formula; space group; functional; result
RbCuPdF5; Pnma, No. 62; r2SCAN+U; "maximum spin moment within an atomic sphere 0.80 μ_B; mean spin-splitting energy over the uppermost 1 eV of the occupied bands 0.004 eV; splitting between spin-up and spin-down bands averaged over the bottom 1 eV of empty states 0.012 eV; energy of the lowest competing magnetic order relative to the lowest altermagnetic order 0.1 meV per magnetic atom"
Ce3MnGaS7; P63, No. 173; DFT-r2SCAN; "maximum spin moment within an atomic sphere 4.21 μ_B; mean spin-splitting energy over the uppermost 1 eV of the occupied bands 0.008 eV; splitting between spin-up and spin-down bands averaged over the bottom 1 eV of empty states 0.004 eV; energy of the lowest competing magnetic order relative to the lowest altermagnetic order 0.7 meV per magnetic atom"
La2Fe2Si2C; C2/m, No. 12; DFT-r2SCAN; maximum spin moment within an atomic sphere 1.68 μ_B
YCr2Si2C; P4/mmm, No. 123; DFT-r2SCAN; "maximum spin moment within an atomic sphere 1.35 μ_B; energy of the lowest competing magnetic order relative to the lowest altermagnetic order -186 meV per magnetic atom"